DFT results

## Mg5Ge [R32], neutral Mg vacancy (next to 3 Ge and 9 Mg), 24-atom cell
DFT-LDA results
DOS within ~0.4 eV of E_F: 0.404 states/eV per atom

## B27 titanium monosilicide, (0 1 0) slab, thickness t = 7.2 Å
DFT-LDA results
DOS at the Fermi level: 0.623 states/eV per atom

## rock-salt tantalum carbide [Fm-3m], (0 0 1) slab, thickness t = 9.0 Å
GGA-PBE results
mean NN distance: 2.138 angstrom
separation of the film's two opposite outermost atomic planes: 6.822 angstrom
minimum nearest-neighbour distance: 2.048 angstrom

## TiVSiGe [Cm]
GGA-PBE results
DOS within ~0.4 eV of E_F: 0.671 states/eV per atom